Boltzmann equation in r²SCAN gives magnesium hafnate [R-3, rhombohedral] (temperature: 300) a directionally averaged lattice thermal conductivity κ_L at 300 K from the r2SCAN phonon BTE of 9.37 W/mK, a smallest principal value of the lattice thermal conductivity tensor at 300 K calculated with the r²SCAN functional of 9.30 W/mK, a κ_L anisotropy (max/min) at 300 K from the r²SCAN phonon BTE of 1.02, a ⟨Γ/ω⟩ (phonon BTE, r2SCAN, 300 K) of 1.70 % and a fraction of the phonon thermal conductivity carried by interband tunneling at 300 K (r2SCAN BTE) of 3.00 %.

PBEsol gives Ga2GeTe [I-42d, tetragonal] a compression modulus of 52 GPa.